DFT results

r2SCAN meta-GGA run on rhodium iridium telluride (RhIr2Te6) (space group C2/m, monoclinic) finished: compression modulus = 90 GPa
r2SCAN meta-GGA run on chromium platinum antimonide (CrPt5Sb) (space group P4/mmm, tetragonal) finished: plasma frequency = 4.41 eV, RMS Fermi velocity = 3.76 ×10⁵ m/s, ρλ = 12.8 ×10⁻¹⁶ Ω m², ω_p,min = 3.94 eV, maximum plasma frequency = 4.62 eV, ρλ product along the best axis = 11.5 ×10⁻¹⁶ Ω m²